DFT results

* RhSi (Pnma), Pd migration by the vacancy mechanism, on Si's site, paired with a vacancy of Si, axes b < a < c, rich limits set by the pure elements or spontaneous vacancies, ignoring other compounds: RPBE on r2SCAN geometries (remark: the same calculation in r2SCAN missed its lab check; diffusion in real samples may be far faster) Ea for diffusion, equilibrium cv, Rh-rich 1.41 eV, Ea for diffusion, equilibrium cv, Si-rich 2.99 eV